DFT results

PET-OMAD-S+D3(BJ) (machine-learned potential) run on monoclinic HfS8Sn3 (space group P2/m), (001) biaxial strain, ε = -0.5% finished: energy relative to the unstrained cell = 0.434 meV/atom, mean in-plane stress, positive in tension = -0.671 GPa
Stillinger-Weber (force field) run on trigonal Cd4SSe2Te (space group P3m1), +3% (0001) biaxial strain, out-of-plane dimension fixed finished: energy relative to the unstrained cell = 18.56 meV/atom, mean in-plane stress, positive in tension = 3.345 GPa
SevenNet-0 (machine-learned potential) run on tetragonal C5TaZr4 (space group I4/mmm), +1.6% uniaxial deformation along [100] finished: energy relative to the unstrained cell = 3.333 meV/atom, uniaxial stress, positive in tension = 5.269 GPa
PBE+D3(BJ) run on tetragonal HgI4Zn (space group P-4m2), -2.4% uniaxial deformation along [100] finished: energy relative to the unstrained cell = 2.239 meV/atom, uniaxial stress, positive in tension = -0.808 GPa
MACE-MPA-0 (machine-learned potential) run on Cd2Cl3I5Mg2, two-dimensional structure, biaxially strained in plane by +4% finished: energy relative to the unstrained cell = 13.88 meV/atom, mean in-plane stress, positive in tension = 0.937 N/m
PET-OMat-S (machine-learned potential) run on W2MoSi6 (space group C222), -2.4% biaxial strain in the (100) plane finished: energy relative to the unstrained cell = 23.27 meV/atom, mean in-plane stress, positive in tension = -12.10 GPa
r2SCAN meta-GGA run on orthorhombic CdHgSTe (space group Pmm2), (001) biaxial strain, ε = +2% finished: energy relative to the unstrained cell = 2.869 meV/atom, mean in-plane stress, positive in tension = 0.790 GPa
PET-OMat-S (machine-learned potential) run on hexagonal AlMnNi (space group P63/mmc), [1-100] axis strained by +2%, remaining dimensions unchanged finished: energy relative to the unstrained cell = 3.859 meV/atom, uniaxial stress, positive in tension = 4.799 GPa
DFT (PBE) run on monoclinic AuNaO4Sc2 (space group C2/m), -0.8% uniaxial deformation along [100] finished: energy relative to the unstrained cell = 0.523 meV/atom, uniaxial stress, positive in tension = -1.347 GPa
r2SCAN meta-GGA run on orthorhombic germanium(IV) oxide (space group Pccn), (001) biaxial strain, ε = +3% finished: energy relative to the unstrained cell = 11.56 meV/atom, mean in-plane stress, positive in tension = 4.340 GPa
DFT (PBEsol) run on monoclinic BiSSbTe2 (space group Pm), (001) biaxial strain, ε = +2.25% finished: energy relative to the unstrained cell = 5.796 meV/atom, mean in-plane stress, positive in tension = 1.301 GPa
GFN1-xTB (tight binding) run on CuAu-ordered AlAs2Ga, (110) biaxial strain, ε = -3% finished: energy relative to the unstrained cell = 11.59 meV/atom, mean in-plane stress, positive in tension = -2.845 GPa
PBE+D3(BJ) run on trigonal HfSSe (space group P3m1), -4.5% uniaxial deformation along [0001] finished: energy relative to the unstrained cell = 8.232 meV/atom, uniaxial stress, positive in tension = -2.721 GPa
MACE-MPA-0+D3(BJ) (machine-learned potential) run on tetragonal La2MgO4 (space group I4/mmm), +0.75% shear deformation between [110] and [001] finished: energy relative to the unstrained cell = 0.177 meV/atom, shear stress = 0.566 GPa
GFN1-xTB (tight binding) run on trigonal As5Ga6P (space group P3m1), (10-10) biaxial strain, ε = -1.2% finished: energy relative to the unstrained cell = 2.558 meV/atom, mean in-plane stress, positive in tension = -1.479 GPa
SevenNet-l3i5 (machine-learned potential) run on orthorhombic Ba3O9TaTi2 (space group Cmmm), -1% uniaxial deformation along [001] finished: energy relative to the unstrained cell = 0.981 meV/atom, uniaxial stress, positive in tension = -2.332 GPa
EAM (force field) run on orthorhombic AgCoCu2 (space group Pmm2), +0.8% uniaxial deformation along [001] finished: energy relative to the unstrained cell = 0.216 meV/atom, uniaxial stress, positive in tension = 0.651 GPa
non-SCC DFTB (tight binding) run on SiO2 (space group P6222), +2% biaxial strain in the (10-10) plane, other dimensions held finished: energy relative to the unstrained cell = 10.82 meV/atom, mean in-plane stress, positive in tension = 6.430 GPa
PBE+D3(BJ) run on rhombohedral diantimony tritelluride (space group R-3m), (0001) biaxial strain, ε = +1% finished: energy relative to the unstrained cell = 1.336 meV/atom, mean in-plane stress, positive in tension = 0.685 GPa
PET-OMat-S (machine-learned potential) run on Ga4PAs3 (space group Amm2), -1.5% biaxial strain in the (001) plane finished: energy relative to the unstrained cell = 3.553 meV/atom, mean in-plane stress, positive in tension = -1.673 GPa
MACE-MPA-0 (machine-learned potential) run on BiBrInP, two-dimensional structure, biaxially strained in plane by +2% finished: energy relative to the unstrained cell = 3.174 meV/atom, mean in-plane stress, positive in tension = 0.681 N/m
PET-OMat-S (machine-learned potential) run on tetragonal AsBaPPd2 (space group P4mm), +3% shear deformation between [001] and [100] finished: energy relative to the unstrained cell = 1.392 meV/atom, shear stress = 0.688 GPa
DFT (PBE) run on monoclinic CsH2O4Sb (space group P21), -2.25% (001) biaxial strain, out-of-plane dimension fixed finished: energy relative to the unstrained cell = 3.487 meV/atom, mean in-plane stress, positive in tension = -1.143 GPa
PET-OMat-S (machine-learned potential) run on monoclinic AlAs2In3P2 (space group Cm), (001) biaxial strain, ε = -1% finished: energy relative to the unstrained cell = 1.679 meV/atom, mean in-plane stress, positive in tension = -1.029 GPa
PET-OMat-S (machine-learned potential) run on orthorhombic AgAuS (space group Fddd), +2.4% (001) biaxial strain, out-of-plane dimension fixed finished: energy relative to the unstrained cell = 8.335 meV/atom, mean in-plane stress, positive in tension = 2.421 GPa
MACE-MPA-0+D3(BJ) (machine-learned potential) run on orthorhombic BaO6PbZr2 (space group Amm2), +4.5% (001) biaxial strain, out-of-plane dimension fixed finished: energy relative to the unstrained cell = 59.81 meV/atom, mean in-plane stress, positive in tension = 12.71 GPa
PET-MAD-S 1.6 (machine-learned potential) run on cubic Ge5N8Si (space group F-43m), +1.5% uniaxial deformation along [001] finished: energy relative to the unstrained cell = 2.079 meV/atom, uniaxial stress, positive in tension = 4.601 GPa
DFT (PBEsol) run on delafossite CuO2Rh, [1-100] axis strained by +1.6%, remaining dimensions unchanged finished: energy relative to the unstrained cell = 1.676 meV/atom, uniaxial stress, positive in tension = 3.561 GPa
MACE-MPA-0 (machine-learned potential) run on tetragonal GeMnNa2S4 (space group I-42m), -3.6% (110) biaxial strain, out-of-plane dimension fixed finished: energy relative to the unstrained cell = 14.61 meV/atom, mean in-plane stress, positive in tension = -3.245 GPa
r2SCAN meta-GGA run on orthorhombic AlAs2Ga2Sb (space group Imm2), -1.5% uniaxial deformation along [100] finished: energy relative to the unstrained cell = 2.017 meV/atom, uniaxial stress, positive in tension = -1.699 GPa
DFT (PBEsol) run on tetragonal PbSe4SnZn (space group I-4), -1% uniaxial deformation along [001] finished: energy relative to the unstrained cell = 0.225 meV/atom, uniaxial stress, positive in tension = -0.198 GPa
PET-OMat-S (machine-learned potential) run on orthorhombic AuPdSn8 (space group C222), +1.5% (001) biaxial strain, out-of-plane dimension fixed finished: energy relative to the unstrained cell = 3.787 meV/atom, mean in-plane stress, positive in tension = 1.531 GPa